bare W(110) surface, C atom (bonded to H and 2 C, and to W of the surface) of intact adsorbed ZrCp(NMe2)3, adsorbed at a surface density of 0.88 × 10¹⁴ per cm² by r²SCAN on r²SCAN+rVV10 geometries (remark: partly dissociated, with a bond stretched by over 18%) -> Bader charge of C (ground state) -0.26 e, Bader charge of C (with the core hole, counting its charge) -1.20 e, adsorbate's gain of Bader electrons with the core hole (which overstates the charge transfer) 0.88
bulk crystalline MnCl2 (R-3m), etch reaction MnCl2(s) + H(Me2amd)(g) → MnCl(Me2amd)(g) + HCl(g) (Me2amd = N,N'-dimethylacetamidinate) by r²SCAN+rVV10 -> overall reaction energy per atom removed 2.67 eV